1. Mn2Zr2CGe2 (space group I4/mmm), (100) surface, 7.6 Å film: hybrid DFT (HSE06) density of states within about 0.2 eV of the Fermi level 0.400 states/eV per atom, spin polarisation near the Fermi level -24.11 %, largest spin moment on one atom 3.989 μB
2. YNi2SiP (space group I4mm), (100) surface, 7.7 Å film: DFT (r2SCAN) density of states within about 0.2 eV of the Fermi level 0.611 states/eV per atom
3. SnAuSb2 (space group Cmmm), (100) surface plane, 11.8 Å slab: hybrid DFT (HSE06) density of states within about 0.2 eV of the Fermi level 0.418 states/eV per atom
4. Ti2CoCu (space group Fm-3m): DFT (PBEsol) density of states within about 0.2 eV of the Fermi level 1.135 states/eV per atom, mean Fermi velocity 2.594 10⁵ m/s, shear modulus (Hill average) 35.30 GPa, Young's modulus (Hill average) 99.12 GPa, elastic constant C11 203.8 GPa, elastic constant C12 155.7 GPa
5. SnNb4C2S (space group P-6m2): DFT (r2SCAN) density of states within about 0.2 eV of the Fermi level 0.418 states/eV per atom
6. CaNiGa2 (space group Cmcm), (110) surface, 7.4 Å film: vdW-DF (remark: doubtful) density of states within about 0.2 eV of the Fermi level 0.435 states/eV per atom
7. Ag5SF4 (space group I4/m): DFT (r2SCAN) density of states within about 0.2 eV of the Fermi level 0.460 states/eV per atom
8. NiBaSi (space group Cmce), (001) surface plane, 7.5 Å slab: DFT (r2SCAN) density of states within about 0.2 eV of the Fermi level 0.708 states/eV per atom
9. NbCoGe2 (space group P4/nmm), (101) surface plane, 13.5 Å slab: r2SCAN+rVV10 density of states within about 0.2 eV of the Fermi level 0.541 states/eV per atom
10. GaRu3Sc4 (space group R-3m), (10-10) surface plane, 5.2 Å slab: DFT (PBEsol) density of states within about 0.2 eV of the Fermi level 0.638 states/eV per atom
11. PtAg (space group Pmmn), (010) surface, 11.8 Å film: DFT (r2SCAN) (remark: doubtful: the cells may differ in a second way, such as a distortion that only some of them made, so their differences needn't come from the stated change) density of states within about 0.2 eV of the Fermi level 0.508 states/eV per atom
12. Ag4Pt5 (space group I4/mmm), (100) surface plane, 8.5 Å slab: DFT (r2SCAN) density of states within about 0.2 eV of the Fermi level 0.909 states/eV per atom